DFT results

Formula	Case	Method	Remark	Result
cyclo[C(C(C)(CH2))CH(O)CHC(C)CHCH]* + O* → cyclo[C(C(C)(CH2))CH(O)CC(C)CHCH]* + OH* on Ru(0001)	-	rev-vdW-DF2	not checked against measurements	reaction energy at infinite separation of the adsorbed species 1.60 eV
a-SiO2 (4.1 OH/nm²)	reaction [C2F3O2]* + Ru(tmm)(CO)3 → [C2F3O2]Ru(tmm)(CO)2* + CO (Ru(tmm)(CO)3 = tricarbonyl(trimethylenemethane)ruthenium) at a full inhibitor layer of CF3COOH (bound by CF3COOH + OH* → C2O2F3* + H2O; 3.4 per nm²), 1.45 nm² supercell	r²SCAN+rVV10	not checked against measurements; one patch of a glass that a learned potential made; the slab has a lower form	ΔEr for forming the adsorbed products from the non-interacting reactants 0.86 eV; ΔEr for non-interacting reactants going to non-interacting products 1.17 eV
the reaction Mo((CH3)3CN)(N(CH3)2)* → Mo((CH3)3CN)* + N(CH3)2* on Mo(111)	-	rev-vdW-DF2	this method puts whole depositions too far uphill	reaction energy at infinite separation of the adsorbed species 0.42 eV
bare W(110) surface	reaction MeSH → CH3S* + H* (by C-H scission; MeSH = methanethiol), 1.13 nm² supercell	r²SCAN+rVV10	not checked against measurements	ΔEr for forming the adsorbed products from the non-interacting reactants -2.35 eV
Si(100)-(2×1) surface with every surface dimer terminated by one H per atom	etch step (*Si)SiH3 + *Si-H → *Si-*Si + SiH4(g), where the two that stay were already bonded before the step (SiH4 leaving, with a neighbour's H; once the site has reacted with 2 H2), 1.18 nm² surface cell	HSE06-D3(BJ)//r²SCAN+rVV10 with a CCSD(T) cluster correction	not checked against measurements	ΔEr for forming the adsorbed products, before they desorb 1.75 eV